DFT results

Ta3Ti2C5 (I4/mmm); LDA; D(E) averaged from about 0.2 eV below to about 0.2 eV above EF: 0.316 states/eV per atom
Cu2ZnCl6 (C2/m); optB88-vdW; D(E) averaged from about 0.2 eV below to about 0.2 eV above EF: 0.877 states/eV per atom; spin polarization around the Fermi energy: -91.60 %; largest atomic spin magnetic moment: 0.465 Bohr magnetons
hcp magnesium (P6_3/mmc); rVV10; D(E) averaged from about 0.2 eV below to about 0.2 eV above EF: 0.381 states/eV per atom; average vF: 10.53 10⁵ m/s
FeRhPtAl (Pmmm); LDA; D(E) averaged from about 0.2 eV below to about 0.2 eV above EF: 1.001 states/eV per atom; average vF: 2.528 10⁵ m/s; spin polarization around the Fermi energy: -69.16 %; largest atomic spin magnetic moment: 2.836 Bohr magnetons
NiCd4 (I4/mmm); GGA-PBEsol; D(E) averaged from about 0.2 eV below to about 0.2 eV above EF: 0.468 states/eV per atom
Ti2W3CN4 (P3m1), -1.5% isotropic strain within the (0001) plane; revPBE; D(E) averaged from about 0.2 eV below to about 0.2 eV above EF: 0.383 states/eV per atom
SnBiBr (P3m1); PBE+D3(BJ) (remark: doubtful); D(E) averaged from about 0.2 eV below to about 0.2 eV above EF: 0.443 states/eV per atom
FePd2Pt (Pmmm), +0.8% strain applied along the [010] axis; GGA-PBEsol; D(E) averaged from about 0.2 eV below to about 0.2 eV above EF: 0.973 states/eV per atom; average vF: 3.196 10⁵ m/s; spin polarization around the Fermi energy: -31.61 %; largest atomic spin magnetic moment: 3.108 Bohr magnetons; strain energy: 0.379 meV atom⁻¹; tension-positive uniaxial stress: 1.115 GPa
B2 WMo (Pm-3m), -4.5% uniaxial strain along [111]; GGA-PBEsol; D(E) averaged from about 0.2 eV below to about 0.2 eV above EF: 0.523 states/eV per atom; strain energy: 39.77 meV atom⁻¹; tension-positive uniaxial stress: -19.12 GPa
W5Co (Cmmm), at 7.5 gigapascals; RPBE; D(E) averaged from about 0.2 eV below to about 0.2 eV above EF: 0.825 states/eV per atom; spin polarization around the Fermi energy: -12.90 %; largest atomic spin magnetic moment: 1.504 Bohr magnetons
B2 NiMn (Pm-3m), -4.5% strain along the [111] axis, no transverse cell relaxation; GGA-PBEsol; D(E) averaged from about 0.2 eV below to about 0.2 eV above EF: 0.858 states/eV per atom; average vF: 3.248 10⁵ m/s; spin polarization around the Fermi energy: -50.10 %; largest atomic spin magnetic moment: 3.256 Bohr magnetons; strain energy: 29.80 meV atom⁻¹; tension-positive uniaxial stress: -18.78 GPa
HfSnSe4 (P2/m), at 4 gigapascals; r2SCAN+rVV10; D(E) averaged from about 0.2 eV below to about 0.2 eV above EF: 0.140 states/eV per atom
Fe6PtNi (P4/mmm), -2.25% isotropic strain within the (110) plane; WC; D(E) averaged from about 0.2 eV below to about 0.2 eV above EF: 0.947 states/eV per atom; spin polarization around the Fermi energy: -58.89 %; largest atomic spin magnetic moment: 2.716 Bohr magnetons
HfVNb2N4 (Pmm2); GGA-PBEsol; D(E) averaged from about 0.2 eV below to about 0.2 eV above EF: 0.418 states/eV per atom
silver (Fm-3m); GGA-PBE; D(E) averaged from about 0.2 eV below to about 0.2 eV above EF: 0.275 states/eV per atom; average vF: 13.92 10⁵ m/s; isotropic shear modulus μ (Hill approximation): 28.12 GPa; isotropic Young's modulus in the Voigt–Reuss–Hill (VRH) scheme: 76.45 GPa; elastic stiffness coefficient c11: 111.0 GPa; elastic stiffness coefficient c12: 80.51 GPa; vs observed: shear modulus = 27 GPa (approximate), Young's modulus = 83 GPa (polycrystal, annealed, commercial purity), C11 = 122 GPa (fcc), C12 = 89.7 GPa (fcc, single crystal, 298 K)
RuNiAl2 (P4/mmm), -1% biaxial strain in the (110) plane; GGA-PBEsol; D(E) averaged from about 0.2 eV below to about 0.2 eV above EF: 0.346 states/eV per atom; average vF: 5.368 10⁵ m/s; strain energy: 3.449 meV atom⁻¹; mean in-plane stress σ∥ (positive = tensile): -4.358 GPa
CrNbS4 (P-6m2), -0.5% isotropic strain within the (0001) plane; rVV10 (remark: doubtful); D(E) averaged from about 0.2 eV below to about 0.2 eV above EF: 0.472 states/eV per atom; strain energy: 0.991 meV atom⁻¹; mean in-plane stress σ∥ (positive = tensile): -1.357 GPa
Ga3AlN2As2 (Cmm2), +2% biaxial strain in the (001) plane; r²SCAN (remark: doubtful); D(E) averaged from about 0.2 eV below to about 0.2 eV above EF: 0.057 states/eV per atom
γ′-Ni3Ga, fixed Ni3Si cell; GGA-PBEsol; D(E) averaged from about 0.2 eV below to about 0.2 eV above EF: 0.969 states/eV per atom; average vF: 2.333 10⁵ m/s; spin polarization around the Fermi energy: -27.22 %; largest atomic spin magnetic moment: 0.212 Bohr magnetons
CoAl (Pm-3m), on the lattice of IrAl; GGA-PBE; D(E) averaged from about 0.2 eV below to about 0.2 eV above EF: 0.583 states/eV per atom; average vF: 2.713 10⁵ m/s; largest atomic spin magnetic moment: 0.093 Bohr magnetons
TiNb2TaC4 (P2/m), +1.2% isotropic strain within the (100) plane; LDA; D(E) averaged from about 0.2 eV below to about 0.2 eV above EF: 0.354 states/eV per atom
BaPd2 (Fd-3m), fixed CaPd2 cell; GGA-PBEsol; D(E) averaged from about 0.2 eV below to about 0.2 eV above EF: 0.179 states/eV per atom; isotropic shear modulus μ (Hill approximation): 50.89 GPa; isotropic Young's modulus in the Voigt–Reuss–Hill (VRH) scheme: 137.6 GPa; elastic stiffness coefficient c11: 201.8 GPa; elastic stiffness coefficient c12: 132.2 GPa; elastic stiffness coefficient c44: 65.71 GPa
Ge2Al2Te5 (P-3m1), -1.2% isotropic strain within the (0001) plane; PW91 (remark: doubtful); D(E) averaged from about 0.2 eV below to about 0.2 eV above EF: 0.141 states/eV per atom
FeB-type TiSi (Pnma), +2% uniaxial strain along [100], other dimensions held; GGA-PBE; D(E) averaged from about 0.2 eV below to about 0.2 eV above EF: 0.331 states/eV per atom; strain energy: 3.979 meV atom⁻¹; tension-positive uniaxial stress: 4.164 GPa
HfMo3N4 (P-3m1), under biaxial strain of -4.5% in the (0001) plane, other dimensions fixed; optB88-vdW; D(E) averaged from about 0.2 eV below to about 0.2 eV above EF: 0.332 states/eV per atom
bcc iron (Im-3m); r2SCAN+rVV10; D(E) averaged from about 0.2 eV below to about 0.2 eV above EF: 0.725 states/eV per atom; average vF: 4.479 10⁵ m/s; spin polarization around the Fermi energy: -65.90 %; isotropic shear modulus μ (Hill approximation): 70.04 GPa; isotropic Young's modulus in the Voigt–Reuss–Hill (VRH) scheme: 185.8 GPa; elastic stiffness coefficient c11: 229.9 GPa; vs observed: shear modulus = 81.6 GPa (bcc), Young's modulus = 210 GPa (99% Fe), C11 = 237 GPa (α, bcc, single crystal, 298 K)
GeGa2Te4 (R-3m); LDA; D(E) averaged from about 0.2 eV below to about 0.2 eV above EF: 0.367 states/eV per atom
V3Ge (P63/mmc); LDA; D(E) averaged from about 0.2 eV below to about 0.2 eV above EF: 1.546 states/eV per atom; largest atomic spin magnetic moment: 0.000 Bohr magnetons; spin polarization around the Fermi energy: -3.35 %
orthorhombic PtSi (Pnma), -4.5% biaxial strain in the (001) plane, other dimensions held; GGA-PBEsol; D(E) averaged from about 0.2 eV below to about 0.2 eV above EF: 0.233 states/eV per atom; strain energy: 93.90 meV atom⁻¹; mean in-plane stress σ∥ (positive = tensile): -25.04 GPa
Cr2VAs2I2 (C2/m), +0.8% strain applied along the [001] axis; GGA-PBEsol; D(E) averaged from about 0.2 eV below to about 0.2 eV above EF: 0.382 states/eV per atom; spin polarization around the Fermi energy: 46.87 %; largest atomic spin magnetic moment: 2.931 Bohr magnetons; strain energy: 0.148 meV atom⁻¹; tension-positive uniaxial stress: 0.322 GPa
C40 vanadium disilicide; GGA-PBEsol; D(E) averaged from about 0.2 eV below to about 0.2 eV above EF: 0.584 states/eV per atom
Ni4GePt (P-6m2), fixed Ni4GeSi cell; GGA-PBEsol; D(E) averaged from about 0.2 eV below to about 0.2 eV above EF: 1.135 states/eV per atom